Simulation summary

trigonal BeO₂Zn in P3m1, No. 156 (ε_[11̄00] = -1.5%, uniaxial) was studied in DFT-PBE, where its average volume per atom equals 9.5 Å³/atom. hexagonal ordered Mo₀.₅W₀.₅S₂ in P6̄m2, No. 187 (+2% (0001) biaxial strain) was studied in PBE+D3(BJ), where its wavenumber of the lowest-lying optical phonon at the Brillouin zone centre (negative if imaginary) equals 32.14 cm-1. Within DFT-PBEsol, monoclinic AuHgP₂Pb in Cm, No. 8 (ε_[001] = -2.4%, uniaxial) is found to have a longest Pb–neighbour distance in the first coordination sphere of 3.713 Å and a ⟨ε_⊥⟩ of 0.849 %. monoclinic GeN₄Si₂ in Pm, No. 6 (-2.4% (001) biaxial strain) was studied in GFN1-xTB (tight binding), where its electron effective mass equals 0.96 mₑ. cubic Pb₃Sn in Fm3̄m, No. 225 was studied in PET-OMat-S (machine-learned potential), where its elastic constant C11 equals 41.37 GPa, its elastic constant C12 equals 48.25 GPa and its elastic constant C44 equals 19.53 GPa. orthorhombic AlB₅N₆ in Amm2, No. 38 (4.5 GPa) was studied in GFN1-xTB (tight binding), where its average volume per atom equals 8.9 Å³/atom. Within PBE+D3(BJ), trigonal STeW in P3̄m1, No. 164 (under biaxial strain of -2.25% in the (0001) plane, other dimensions fixed) is found to have a theoretical energy gap of 0.25 eV. Within PET-OMat-S (machine-learned potential), monoclinic ordered Sn₀.₂₅Ge₀.₇₅O₂ in P2, No. 3 (ε_[001] = -1%, uniaxial) is found to have an energy relative to the unstrained structure of 0.917 meV/atom and a stress along the uniaxial loading direction (positive for tension) of -2.852 GPa. tetragonal Br₂ClIIn₂Tl₂ in P4mm, No. 99 was studied in DFT-PBE, where its direction-averaged optical dielectric constant equals 5.909. Within DFT-PBEsol, a two-dimensional (2D) nanosheet of Se₄SnZr is found to have a WF of 5.83 eV. cubic ordered Si₀.₂₅Ge₀.₇₅C in P4̄3m, No. 215 (ε_[001] = -1%, uniaxial) was studied in r²SCAN+D3(BJ), where its hole conductivity effective mass (directional harmonic mean) equals 0.476 mₑ, its energy relative to the unstrained structure equals 1.123 meV/atom and its stress along the uniaxial loading direction (positive for tension) equals -3.042 GPa. Within DFT-PBEsol, orthorhombic As₃BiSe₂Te₄ in Imm2, No. 44 is found to have a density of states N(E) averaged over approximately E_F ± 0.2 eV of 0.560 states/eV per atom. tetragonal Al₂Ni in I4/mmm, No. 139 (sheared by +4.5% between the [001] and [100] axes) was studied in PW91, where its wavenumber of the lowest-lying optical phonon at the Brillouin zone centre (negative if imaginary) equals 183.7 cm-1. Within DFT (LDA), TiNbCo4 in F-43m is found to have a magnetization M of 0.00 μB per atom. CrFe4B2Si in I4/mcm was studied in DFT-PBE, where its density of states N(E) averaged over approximately E_F ± 0.4 eV equals 0.920 states/eV per atom, its DOS spin polarization near E_F equals -16.47 % and its largest atomic spin magnetic moment equals 1.380 μ_B. Within WC, NbAlMo in P3m1 is found to have a density of states N(E) averaged over approximately E_F ± 0.2 eV of 0.547 states/eV per atom and an average v_F of 4.089 10⁵ m/s.